Computed values

r2SCAN+rVV10 run on C3H7CdCl2NO2 [No. 33] finished: electron density of states mass = 0.86 m_e, effective density of conduction states at 300 K = 2e+19 per cm³, distance to the next conduction band = 0.18 eV, hole mass = 1.9 m_e, hole density of states mass = 4.6 m_e, effective density of valence states at 300 K = 2.5e+20 per cm³
r²SCAN run on rubidium thallium protactinium fluoride (Rb2TlPaF8) [No. 119] finished: electron density of states mass = 49 m_e, effective density of conduction states at 300 K = 8.7e+21 per cm³, distance to the next conduction band = 0.00 eV, hole mass = 4.2 m_e, hole density of states mass = 6.8 m_e, effective density of valence states at 300 K = 4.4e+20 per cm³
r2SCAN+rVV10 run on magnesium mercury selenide (Mg2HgSe3) [No. 9] finished: electron density of states mass = 0.18 m_e, effective density of conduction states at 300 K = 2e+18 per cm³, distance to the next conduction band = 1.15 eV, hole mass = 1.1 m_e, hole density of states mass = 2.6 m_e, effective density of valence states at 300 K = 1.1e+20 per cm³
r²SCAN run on niobium iridium tin germanide (Nb2Ir2SnGe) [No. 6] finished: electron density of states mass = 0.45 m_e, effective density of conduction states at 300 K = 7.5e+18 per cm³, distance to the next conduction band = 0.01 eV, hole mass = 0.74 m_e, hole density of states mass = 1.3 m_e, effective density of valence states at 300 K = 3.7e+19 per cm³
r2SCAN+rVV10 run on C8H4B2S6 [No. 14] finished: electron density of states mass = 4.3 m_e, effective density of conduction states at 300 K = 2.2e+20 per cm³, distance to the next conduction band = 0.07 eV, hole mass = 3.4 m_e, hole density of states mass = 3.9 m_e, effective density of valence states at 300 K = 1.9e+20 per cm³
r2SCAN+rVV10 run on strontium copper phosphide (Sr6Cu3P5) [No. 105] finished: electron density of states mass = 0.76 m_e, effective density of conduction states at 300 K = 1.7e+19 per cm³, distance to the next conduction band = 0.06 eV, hole mass = 7.3 m_e, hole density of states mass = 8.1 m_e, effective density of valence states at 300 K = 5.8e+20 per cm³
r²SCAN run on barium copper scandium sulfide (BaCuScS3) [No. 63] finished: electron density of states mass = 0.82 m_e, effective density of conduction states at 300 K = 1.9e+19 per cm³, distance to the next conduction band = 0.32 eV, hole mass = 0.84 m_e, hole density of states mass = 0.97 m_e, effective density of valence states at 300 K = 2.4e+19 per cm³
r²SCAN run on AgMg3(CO3)4 [No. 5] finished: electron density of states mass = 6.7 m_e, effective density of conduction states at 300 K = 4.3e+20 per cm³, distance to the next conduction band of its spin = 4.72 eV, hole mass = 16 m_e, hole density of states mass = 17 m_e, effective density of valence states at 300 K = 1.7e+21 per cm³
r²SCAN run on potassium hafnium oxide (K4HfO4) [No. 2] finished: electron density of states mass = 0.53 m_e, effective density of conduction states at 300 K = 9.7e+18 per cm³, distance to the next conduction band = 1.26 eV, hole mass = 14 m_e, hole density of states mass = 10 m_e, effective density of valence states at 300 K = 7.9e+20 per cm³
r²SCAN run on Pu(BF4)3 [P63/m] finished: electron density of states mass = 29 m_e, effective density of conduction states at 300 K = 3.8e+21 per cm³, distance to the next conduction band of its spin = 0.00 eV, distance to the conduction bottom of the other spin = 1.68 eV, hole density of states mass = 27 m_e, effective density of valence states at 300 K = 3.4e+21 per cm³
r2SCAN+rVV10 run on cubic perovskite CsCaCl3 finished: electron density of states mass = 1.9 m_e, effective density of conduction states at 300 K = 6.4e+19 per cm³, distance to the next conduction band = 0.00 eV, hole mass = 2.4 m_e, hole density of states mass = 8.7 m_e, effective density of valence states at 300 K = 6.5e+20 per cm³
r²SCAN run on Ba2Nd2Cu2Ti2O11 [No. 123] finished: electron density of states mass = 2.1 m_e, effective density of conduction states at 300 K = 7.6e+19 per cm³, distance to the next conduction band of its spin = 0.00 eV, hole mass = 0.59 m_e, hole density of states mass = 2.7 m_e, effective density of valence states at 300 K = 1.1e+20 per cm³
r²SCAN run on platinum vanadium selenide (Pt3V2Se8) [No. 55] finished: electron density of states mass = 1.8 m_e, effective density of conduction states at 300 K = 6.3e+19 per cm³, distance to the next conduction band = 0.00 eV, hole mass = 1.5 m_e, hole density of states mass = 2.6 m_e, effective density of valence states at 300 K = 1.1e+20 per cm³
r²SCAN run on calcium lanthanum silver sulfide (CaLaAgS3) [No. 62] finished: electron density of states mass = 2.6 m_e, effective density of conduction states at 300 K = 1.1e+20 per cm³, distance to the next conduction band = 0.00 eV, hole mass = 0.85 m_e, hole density of states mass = 0.85 m_e, effective density of valence states at 300 K = 2e+19 per cm³
r2SCAN+U run on Rb2LiCoF6 [Immm] finished: electron density of states mass = 26 m_e, effective density of conduction states at 300 K = 3.3e+21 per cm³, distance to the next conduction band of its spin = 0.15 eV, hole mass = 30 m_e, hole density of states mass = 19 m_e, effective density of valence states at 300 K = 2.1e+21 per cm³
r²SCAN run on cesium osmium oxide (Cs4OsO6) [No. 167] finished: electron density of states mass = 6.3 m_e, effective density of conduction states at 300 K = 4e+20 per cm³, distance to the next conduction band = 0.00 eV, hole mass = 9.8 m_e, hole density of states mass = 14 m_e, effective density of valence states at 300 K = 1.3e+21 per cm³
r²SCAN run on Rb2TeF6 [No. 87] finished: electron density of states mass = 7.0 m_e, effective density of conduction states at 300 K = 4.7e+20 per cm³, distance to the next conduction band = 0.21 eV, hole mass = 9.8 m_e, hole density of states mass = 20 m_e, effective density of valence states at 300 K = 2.2e+21 per cm³
r²SCAN run on silver scandium zirconium sulfide (Ag3Sc3ZrS8) [No. 166] finished: electron density of states mass = 2.0 m_e, effective density of conduction states at 300 K = 7e+19 per cm³, distance to the next conduction band = 0.00 eV, hole mass = 0.74 m_e, hole density of states mass = 4.1 m_e, effective density of valence states at 300 K = 2.1e+20 per cm³
r²SCAN run on Bi2O(SeO4)2 [No. 2] finished: electron density of states mass = 2.7 m_e, effective density of conduction states at 300 K = 1.1e+20 per cm³, distance to the next conduction band = 0.23 eV, hole mass = 6.6 m_e, hole density of states mass = 5.0 m_e, effective density of valence states at 300 K = 2.8e+20 per cm³
r2SCAN+rVV10 run on Hg3Sb2Br2 [P-1] finished: electron density of states mass = 0.45 m_e, effective density of conduction states at 300 K = 7.5e+18 per cm³, distance to the next conduction band = 0.89 eV, hole mass = 0.17 m_e, hole density of states mass = 0.89 m_e, effective density of valence states at 300 K = 2.1e+19 per cm³
r²SCAN run on rubidium thallium indium oxide (Rb3TlIn2O6) [No. 12] finished: electron density of states mass = 0.33 m_e, effective density of conduction states at 300 K = 4.7e+18 per cm³, distance to the next conduction band = 3.13 eV, hole mass = 4.0 m_e, hole density of states mass = 10 m_e, effective density of valence states at 300 K = 8.2e+20 per cm³
r2SCAN+U run on Li4MnW3O12 [P2] finished: electron density of states mass = 2.4 m_e, effective density of conduction states at 300 K = 9.5e+19 per cm³, distance to the next conduction band of its spin = 0.08 eV, hole mass = 7.7 m_e, hole density of states mass = 6.2 m_e, effective density of valence states at 300 K = 3.9e+20 per cm³
r2SCAN+rVV10 run on cesium lanthanum thulium selenide (Cs3LaTm2Se6) [No. 12] finished: electron density of states mass = 1.2 m_e, effective density of conduction states at 300 K = 3.3e+19 per cm³, distance to the next conduction band = 0.47 eV, hole mass = 0.90 m_e, hole density of states mass = 1.6 m_e, effective density of valence states at 300 K = 5.2e+19 per cm³
r²SCAN run on LiRhSe2 [P-3m1] finished: electron density of states mass = 3.2 m_e, effective density of conduction states at 300 K = 1.4e+20 per cm³, distance to the next conduction band = 0.00 eV, hole mass = 1.1 m_e, hole density of states mass = 4.7 m_e, effective density of valence states at 300 K = 2.6e+20 per cm³